First-principles data

* In2Ga3Al2P7 (R3m): r²SCAN mass density 3.850 g/cm3, nearest-neighbor distance averaged over all atoms 2.393 Å, lattice parameter a 3.949 Å, unit-cell parameter c 67.97 Å, average nearest-neighbor distance at the 4-coordinate P site 2.423 Å
* Na3AgI3Br (No. 221): r²SCAN mass density 4.333 g/cm3, nearest-neighbor distance averaged over all atoms 3.126 Å, lattice parameter a 6.251 Å, average nearest-neighbor distance at the 6-coordinate I site 3.126 Å
* Ta4Ti2C3 (No. 156): r²SCAN mass density 11.64 g/cm3, nearest-neighbor distance averaged over all atoms 2.166 Å, lattice parameter a 3.089 Å, unit-cell parameter c 14.77 Å, average nearest-neighbor distance at the 3-coordinate Ti site 2.147 Å
* Al5N2As3 (No. 160): r²SCAN mass density 3.702 g/cm3, nearest-neighbor distance averaged over all atoms 2.124 Å, lattice parameter a 3.642 Å, average first-shell bond length around the Al site 2.215 Å
* Hf3NbAl2C2 (No. 156): r²SCAN mass density 9.182 g/cm3, nearest-neighbor distance averaged over all atoms 2.414 Å, lattice parameter a 3.213 Å, unit-cell parameter c 14.29 Å, average nearest-neighbor distance at the 3-coordinate Nb site 2.222 Å
* Ba2CuSe3 (No. 71): r²SCAN mass density 5.249 g/cm3, nearest-neighbor distance averaged over all atoms 2.708 Å, lattice parameter a 4.498 Å, b-axis lattice constant 5.041 Å, unit-cell parameter c 16.05 Å, average first-shell bond length around the Se site 2.469 Å
* C2SbO3 (No. 12): HSE06+D3 mass density 3.916 g/cm3, nearest-neighbor distance averaged over all atoms 1.504 Å, lattice parameter a 10.41 Å, b-axis lattice constant 7.676 Å, unit-cell parameter c 4.115 Å, conventional unit cell angle β 90.85 degrees
* NaLi2BN2 (No. 139): r²SCAN mass density 2.029 g/cm3, nearest-neighbor distance averaged over all atoms 1.788 Å, lattice parameter a 3.612 Å, unit-cell parameter c 9.497 Å, average nearest-neighbor distance at the 22-coordinate Na site 2.908 Å
* Ti6GaSb (No. 200): r²SCAN mass density 5.874 g/cm3, nearest-neighbor distance averaged over all atoms 2.599 Å, lattice parameter a 5.134 Å, average nearest-neighbor distance at the 14-coordinate Ti site 2.983 Å
* Hf2CoPtGe2 (No. 156): r²SCAN mass density 12.66 g/cm3, nearest-neighbor distance averaged over all atoms 2.550 Å, lattice parameter a 4.150 Å, unit-cell parameter c 6.650 Å, average nearest-neighbor distance at the 7-coordinate Pt site 2.635 Å
* Ni5Au (No. 123): r²SCAN mass density 11.50 g/cm3, nearest-neighbor distance averaged over all atoms 2.461 Å, lattice parameter a 2.611 Å, unit-cell parameter c 10.38 Å, average nearest-neighbor distance at the 12-coordinate Ni site 2.535 Å
* Ti3Fe (Immm): r²SCAN mass density 5.585 g/cm3, nearest-neighbor distance averaged over all atoms 2.524 Å, lattice parameter a 3.016 Å, b-axis lattice constant 4.412 Å, unit-cell parameter c 8.912 Å, average nearest-neighbor distance at the 8-coordinate Fe site 2.573 Å
* SbTeS2 (No. 1): rVV10 mass density 4.589 g/cm3, nearest-neighbor distance averaged over all atoms 2.518 Å, lattice parameter a 4.192 Å, b-axis lattice constant 6.462 Å, unit-cell parameter c 8.710 Å, average nearest-neighbor distance at the 3-coordinate Sb site 2.616 Å
* TaNb5N6 (P-6): r²SCAN mass density 8.824 g/cm3, nearest-neighbor distance averaged over all atoms 2.087 Å, lattice parameter a 5.223 Å, unit-cell parameter c 5.811 Å, mean bond length at the Ta site for 3-fold coordination 2.156 Å, mean bond length at the Nb site for 3-fold coordination 2.122 Å
* AgYPd2 (No. 123): r²SCAN mass density 9.209 g/cm3, nearest-neighbor distance averaged over all atoms 2.883 Å, lattice parameter a 3.517 Å, unit-cell parameter c 5.971 Å, average nearest-neighbor distance at the 8-coordinate Ag site 2.870 Å
* Mg3Ir2RhIn3 (No. 189): r²SCAN mass density 9.565 g/cm3, nearest-neighbor distance averaged over all atoms 2.733 Å, lattice parameter a 7.595 Å, unit-cell parameter c 3.144 Å, average nearest-neighbor distance at the 11-coordinate Rh site 2.791 Å
* HfPt2Cu (No. 123): r²SCAN mass density 16.90 g/cm3, nearest-neighbor distance averaged over all atoms 2.779 Å, lattice parameter a 4.025 Å, unit-cell parameter c 3.834 Å, average nearest-neighbor distance at the 12-coordinate Cu site 2.802 Å
* TaNb2Au6Ga3 (No. 65): r²SCAN mass density 14.23 g/cm3, nearest-neighbor distance averaged over all atoms 2.839 Å, lattice parameter a 4.207 Å, b-axis lattice constant 12.60 Å, unit-cell parameter c 7.742 Å, mean bond length at the Nb site for 12-fold coordination 2.913 Å
* SbAsP6 (No. 146): r²SCAN mass density 3.600 g/cm3, nearest-neighbor distance averaged over all atoms 2.290 Å, lattice parameter a 8.205 Å, unit-cell parameter c 9.079 Å, mean bond length at the As site for 3-fold coordination 2.389 Å, mean bond length at the Sb site for 3-fold coordination 2.592 Å
* In6As5Sb (No. 156): r²SCAN (remark: doubtful: two programs disagree under PBEsol) mass density 5.537 g/cm3
* Hg2Pb2Te3Se (No. 42): r²SCAN mass density 6.699 g/cm3, nearest-neighbor distance averaged over all atoms 2.834 Å, lattice parameter a 9.331 Å, b-axis lattice constant 9.644 Å, unit-cell parameter c 14.08 Å, mean bond length at the Se site for 4-fold coordination 2.840 Å
* Sc2CoPd (P4/mmm): r²SCAN mass density 6.330 g/cm3, nearest-neighbor distance averaged over all atoms 2.767 Å, lattice parameter a 3.221 Å, unit-cell parameter c 6.456 Å, average nearest-neighbor distance at the 8-coordinate Co site 2.741 Å
* Ti2SSe2Te (P3m1): r2SCAN+rVV10 mass density 5.042 g/cm3, nearest-neighbor distance averaged over all atoms 2.540 Å, lattice parameter a 3.556 Å, unit-cell parameter c 12.43 Å, average nearest-neighbor distance at the 6-coordinate Ti site 2.574 Å
* WTiV2C4 (No. 25): r²SCAN mass density 7.993 g/cm3, nearest-neighbor distance averaged over all atoms 2.135 Å, lattice parameter a 2.722 Å, b-axis lattice constant 2.886 Å, unit-cell parameter c 10.09 Å, average nearest-neighbor distance at the 6-coordinate V site 2.131 Å
* NbVB2 (No. 26): r²SCAN mass density 6.675 g/cm3, nearest-neighbor distance averaged over all atoms 2.065 Å, lattice parameter a 3.071 Å, b-axis lattice constant 4.526 Å, unit-cell parameter c 5.923 Å, average nearest-neighbor distance at the 7-coordinate V site 2.336 Å
* CsMg2Cl5 (No. 5): PBEsol mass density 2.345 g/cm3, nearest-neighbor distance averaged over all atoms 2.464 Å, lattice parameter a 10.68 Å, b-axis lattice constant 5.970 Å, unit-cell parameter c 8.009 Å, conventional unit cell angle β 95.90 degrees
* BaAl4Ge2Si (No. 123): PBEsol mass density 4.064 g/cm3, nearest-neighbor distance averaged over all atoms 2.693 Å, lattice parameter a 4.341 Å, unit-cell parameter c 9.077 Å, average nearest-neighbor distance at the 4-coordinate Al site 2.578 Å
* MoPt (No. 123): r²SCAN mass density 15.96 g/cm3, nearest-neighbor distance averaged over all atoms 2.708 Å, lattice parameter a 2.708 Å, unit-cell parameter c 4.131 Å, average nearest-neighbor distance at the 12-coordinate Pt site 2.780 Å; vs expt.: MoPt (phase not stated): density = 15.7 g/cm³ (approximate)
* Mg3Pt2Cu (Cmmm): r²SCAN mass density 9.458 g/cm3, nearest-neighbor distance averaged over all atoms 2.709 Å, lattice parameter a 4.221 Å, b-axis lattice constant 12.71 Å, unit-cell parameter c 3.447 Å, average nearest-neighbor distance at the 14-coordinate Pt site 2.908 Å
* SrCoIn2 (No. 63): r²SCAN mass density 6.656 g/cm3, nearest-neighbor distance averaged over all atoms 2.775 Å, lattice parameter a 4.343 Å, b-axis lattice constant 11.31 Å, unit-cell parameter c 7.641 Å, mean bond length at the Co site for 9-fold coordination 2.887 Å
* Hf4W (No. 87): r²SCAN mass density 14.24 g/cm3, nearest-neighbor distance averaged over all atoms 2.824 Å, lattice parameter a 7.836 Å, unit-cell parameter c 3.410 Å, average nearest-neighbor distance at the 14-coordinate Hf site 3.231 Å
* AlNiP (P-6m2): PBEsol mass density 4.854 g/cm3, nearest-neighbor distance averaged over all atoms 2.330 Å, lattice parameter a 3.697 Å, unit-cell parameter c 3.371 Å, average nearest-neighbor distance at the 12-coordinate Al site 2.720 Å